First-principles data

According to MACE-MPA-0 (machine-learned potential), InN (space group F-43m) has an energy relative to the R3m structure of 8.98 meV/atom.
According to r2SCAN+rVV10, GeSc2Te4 (space group I-4m2) has an energy relative to the R3m structure of 46.90 meV/atom.
At the RPA@r2SCAN level, WO2 (space group I41/amd) shows an energy relative to the R3m structure of 151.6 meV/atom.
At the PET-OMAD-S (machine-learned potential) level, niobium(IV) sulfide (NbS2) (space group Pa-3) (remark: doubtful: it includes the strain energy of another functional's geometry) shows an energy relative to the R3m structure of 417.9 meV/atom.
According to r2SCAN+rVV10, zinc tin nitride (ZnSnN2) (space group P21/c) (remark: doubtful: it includes the strain energy of another functional's geometry) has an energy relative to the R3m structure of -43.18 meV/atom.
At the optB88-vdW level, FeCu2Al4 (space group I4/mmm) (remark: doubtful: it includes the strain energy of another functional's geometry) shows an energy relative to the R3m structure of -13.96 meV/atom.
According to DFT-LDA, silver bismuth ditelluride (AgBiTe2) (space group P4/mmm) (remark: doubtful: it includes the strain energy of another functional's geometry) has an energy relative to the R3m structure of -85.58 meV/atom.